At the r²SCAN+rVV10 level, LiBa2AlS4 (P2_1/m, #11) shows a mean Bader charge (Li) of 0.88 e, a mean Bader charge (Ba) of 1.50 e, a mean Bader charge (Al) of 2.35 e and a mean Bader charge (S) of -1.56 e. According to r²SCAN+rVV10, CsYP2Se7 (C2, #5) has a mean Bader charge (Cs) of 0.84 e, a mean Bader charge (Y) of 1.95 e, a mean Bader charge (P) of 0.53 e and a mean Bader charge (Se) of -0.55 e. According to r2SCAN, ErPN2 (P2_1/m, #11) has a mean Bader charge (Er) of 2.10 e, a mean Bader charge (P) of 1.99 e and a mean Bader charge (N) of -2.05 e. At the r²SCAN+rVV10 level, C14H14I2N2O2Pt (P2_1/c, #14) shows a mean Bader charge (N) of -1.28 e, a mean Bader charge (H) of 0.09 e, a mean Bader charge (Pt) of 0.42 e, a mean Bader charge (C) of 0.28 e, a mean Bader charge (O) of -1.19 e and a mean Bader charge (I) of -0.34 e. At the r2SCAN level, C40 CrSi2 shows a mean Bader charge (Cr) of 0.42 e and a mean Bader charge (Si) of -0.21 e. According to r2SCAN, HfZrSi2 (Pmc2_1, #26) has a mean Bader charge (Hf) of 1.36 e, a mean Bader charge (Zr) of 1.35 e and a mean Bader charge (Si) of -1.35 e. At the r2SCAN level, LiCaYS3 (C2/m, #12) shows a mean Bader charge (Li) of 0.89 e, a mean Bader charge (Ca) of 1.55 e, a mean Bader charge (Y) of 2.02 e and a mean Bader charge (S) of -1.49 e. According to r2SCAN, MgTiCu4Al2 (P4/mmm) has a mean Bader charge (Mg) of 1.60 e, a mean Bader charge (Ti) of 1.34 e, a mean Bader charge (Cu) of -1.28 e and a mean Bader charge (Al) of 1.09 e. According to r2SCAN, Li2PuAsN (I4/mcm, #140) has a mean Bader charge (Li) of 0.87 e, a mean Bader charge (Pu) of 1.70 e, a mean Bader charge (As) of -1.77 e and a mean Bader charge (N) of -1.68 e. According to r2SCAN, TaCrNi14 (P4/mmm) has a mean Bader charge (Ta) of 1.33 e, a mean Bader charge (Cr) of 0.89 e and a mean Bader charge (Ni) of -0.16 e. At the r2SCAN level, Ca6Mg5Ag (Cmmm) shows a mean Bader charge (Ca) of 1.22 e, a mean Bader charge (Mg) of -1.10 e and a mean Bader charge (Ag) of -1.81 e. According to r2SCAN, RhSn (P6_3/mmc, #194) has a mean Bader charge (Rh) of -0.71 e and a mean Bader charge (Sn) of 0.71 e. At the r2SCAN level, CaY2Cu (P4/mmm, #123) shows a mean Bader charge (Ca) of 1.09 e, a mean Bader charge (Y) of 0.54 e and a mean Bader charge (Cu) of -2.17 e. According to r2SCAN, ScNbRu2 (P4/mmm, #123) has a mean Bader charge (Sc) of 1.53 e, a mean Bader charge (Nb) of 1.12 e and a mean Bader charge (Ru) of -1.33 e. According to r²SCAN+rVV10, SiOF2 (P21) has a mean Bader charge (Si) of 3.38 e, a mean Bader charge (O) of -1.66 e and a mean Bader charge (F) of -0.86 e. According to r2SCAN, KLi4Cu3F12 (Im-3, #204) has a mean Bader charge (K) of 0.89 e, a mean Bader charge (Li) of 0.92 e, a mean Bader charge (Cu) of 1.45 e and a mean Bader charge (F) of -0.74 e. According to r2SCAN, CoAuSnSe3 (Cmcm, #63) has a mean Bader charge (Co) of 0.64 e, a mean Bader charge (Au) of -0.17 e, a mean Bader charge (Sn) of 1.04 e and a mean Bader charge (Se) of -0.51 e. At the r²SCAN+rVV10 level, RbKNa2Te2 (P4mm, #99) shows a mean Bader charge (Rb) of 0.76 e, a mean Bader charge (K) of 0.80 e, a mean Bader charge (Na) of 0.81 e and a mean Bader charge (Te) of -1.58 e. According to r²SCAN+U, CaBi2FeO6 (R3, #146) has a mean Bader charge (Ca) of 1.58 e, a mean Bader charge (Bi) of 2.02 e, a mean Bader charge (Fe) of 1.90 e and a mean Bader charge (O) of -1.25 e. According to r2SCAN, HfPd8Sn2 (C2/m, #12) has a mean Bader charge (Hf) of 1.86 e, a mean Bader charge (Pd) of -0.42 e and a mean Bader charge (Sn) of 0.76 e. At the r2SCAN level, wurtzite BeS shows a mean Bader charge (Be) of 1.67 e and a mean Bader charge (S) of -1.67 e. According to r2SCAN, Sc2Fe3Al9 (C2/c, #15) has a mean Bader charge (Sc) of 1.45 e, a mean Bader charge (Fe) of -3.43 e and a mean Bader charge (Al) of 0.82 e. At the r²SCAN+rVV10 level, SrCaCdAs2 (Cmc2_1, #36) shows a mean Bader charge (Sr) of 1.44 e, a mean Bader charge (Ca) of 1.40 e, a mean Bader charge (Cd) of 0.25 e and a mean Bader charge (As) of -1.55 e. At the r2SCAN level, W2Si (I4/mcm, #140) shows a mean Bader charge (W) of 0.35 e and a mean Bader charge (Si) of -0.69 e. According to r2SCAN, Zr3PSe3 (P2_1/m, #11) has a mean Bader charge (Zr) of 1.79 e, a mean Bader charge (P) of -1.97 e and a mean Bader charge (Se) of -1.14 e. According to r2SCAN, MoNiPt14 (P4/mmm, #123) has a mean Bader charge (Mo) of 1.33 e, a mean Bader charge (Ni) of 0.59 e and a mean Bader charge (Pt) of -0.14 e. According to r2SCAN, LaGe (Cmcm, #63) has a mean Bader charge (La) of 1.27 e and a mean Bader charge (Ge) of -1.27 e. According to r²SCAN+U, Co2As2O7 (Cm) has a mean Bader charge (Co) of 1.48 e, a mean Bader charge (As) of 2.88 e and a mean Bader charge (O) of -1.25 e. At the r2SCAN level, V4CrPt5 (P4/mmm, #123) shows a mean Bader charge (V) of 1.13 e, a mean Bader charge (Cr) of 0.89 e and a mean Bader charge (Pt) of -1.08 e. At the r²SCAN+rVV10 level, Ca8Bi4H2O (I4/mmm) shows a mean Bader charge (Ca) of 1.40 e, a mean Bader charge (Bi) of -2.00 e, a mean Bader charge (O) of -1.56 e and a mean Bader charge (H) of -0.81 e. At the r2SCAN level, La2Pd6GaSi (Pmmn, #59) shows a mean Bader charge (La) of 1.67 e, a mean Bader charge (Pd) of -0.70 e, a mean Bader charge (Ga) of 0.25 e and a mean Bader charge (Si) of 0.57 e. According to r²SCAN+rVV10, MgCl2·6H2O (C2/m) has a mean Bader charge (Mg) of 1.79 e, a mean Bader charge (O) of -1.28 e, a mean Bader charge (H) of 0.62 e and a mean Bader charge (Cl) of -0.76 e.